At the ωB97X-D3(BJ) level, gaseous SnF(hmds)⁻ (doublet, anion of: (bis(trimethylsilyl)amido)fluorotin) shows a Hirshfeld charge on Sn of 0.01 e, a Hirshfeld charge on F of -0.38 e, a ligand charge (Hirshfeld), bis(trimethylsilyl)amide of -0.63 e, a Hirshfeld spin density on Sn of 0.79, a Hirshfeld spin density on F of 0.04 and a Hirshfeld spin population on the bis(trimethylsilyl)amido ligand of 0.17.